Calculated properties

[r2SCAN+rVV10] single Sb atom on freestanding pristine monolayer 1T-SnS₂, at its most stable site: distance from the sheet's mid-plane = 2.52 Å, Bader effective charge of Sb, positive for electron loss = 0.94 e, minimum Sb–S separation = 2.57 Å, minimum Sb–Sn separation = 2.79 Å
[r²SCAN] amorphous ternary oxide containing gallium and zinc in a mole ratio of 5 to 1, Ga atom (bonded to 4 O; 3.53 Å from the defect) at interstitial H (charge +1; as a hydroxyl; nearest metals Ga at 2.4 Å, Zn at 2.4 Å, Ga at 2.6 Å, Ga at 3.1 Å and Ga at 3.2 Å) (remark: such values missed their lab check; a learned potential made the glass): ⁷¹Ga C_Q = 16.1 MHz, asymmetry ηQ of the quadrupole coupling tensor = 0.33
[r2SCAN with HSE06 band edges] rutile tin dioxide, Co dopant on a Sn site (remark: this method missed its lab check on levels): zero-phonon line energy E_ZPL for capture of an electron by the defect with charge +1 = 2.04 eV, reorganization energy for electron capture by the q = +1 defect = 0.51 eV, average phonon energy ⟨ħω⟩ for electron trapping at a defect of charge +1 = 71 meV, lower-bound estimate of the Huang–Rhys parameter S for electron trapping in charge state +1 = 7.1, classical barrier for nonradiative electron capture in the +1 charge state = 1.15 eV, luminescence band width at 300 K for capture of an electron by the defect with charge +1 = 0.48 eV
[transition-state theory on r2SCAN+rVV10] amorphous HfSiO4, reaction Hf-O + HCl → Hf-Cl + H-O of one molecule with one Hf-O bond, at one 1.99 Å bond picked for a low transition state, with the attacked Hf bonded to 5 O, and the leaving O to 1 Si and 1 Hf at an angle of 109° to the bond (remark: not checked against measurements; a learned potential made the glass; the attacked bond doesn't fully break; no tunnelling or back reaction): log10 of the frequency factor in s⁻¹ at 25 °C, zero-point term included = 13.4, log10 of the frequency factor in s⁻¹ at 400 °C, zero-point term included = 12.8, log10 of the frequency factor in s⁻¹ at 900 °C, zero-point term included = 12.6
[HSE06] hexagonal La2O3 (P-3m1), vacancy of O, charge -1, spin 1/2, on the O site with 6 La at a mean 2.73 Å, about C3v symmetry, nucleus: La with 7 O at 2.31 to 2.76 Å, 3.86 Å from the atom with the most spin, mean of 3 alike (remark: hardly checked against measurements for such a metal; this charge is never the stable one; the defect's images may have set the spin's place; the orbital term is left out, and may be large; the isotropic part lacks core polarization): isotropic part of the ¹³⁹La hyperfine tensor = 14.9 MHz, lanthanum-139 axial hyperfine parameter b (with A∥ = a + 2b) = -0.31 MHz
[r2SCAN ΔSCF on r2SCAN+rVV10 geometries] bare Ir(111) surface, Cl atom (bonded to Ga) of intact adsorbed GaCl3, surface concentration Γ = 0.98 nm⁻² (remark: its lab check passed, but had no case like this; at best metastable, as a reacted form is lower; a charge-transfer final state, so the main line may lie higher): Cl 2p3/2 core-level binding energy relative to EF (calibrated against one experimental peak) = 197.96 eV
[r²SCAN] normal Si-Si bond near the interface between Si(001) and Si₄O₅N₂, 1.0 Å deep in Si, measured from interface 1 (remark: one site in one model; one charge is only metastable; the same calculation in HSE06 missed its lab check): Fermi energy relative to the Si VBM at which charge states +2 and 0 are equally stable = -0.81 eV
[r²SCAN] Al₃Ir (P6₃/mmc, hexagonal), Ir vacancy (remark: the lattice has imaginary phonons in one or more functionals): relaxation volume in a 192-site supercell = -8.0 Å3, minimum distance between the vacant lattice site and Al = 2.01 Å